Computed values

TaNbCu3Al3 (P4mm), -3% biaxial strain in the (001) plane
functional: PET-OMAD-S (machine-learned potential)
lowest zone-center optical phonon frequency (negative if imaginary): 91.37 1/cm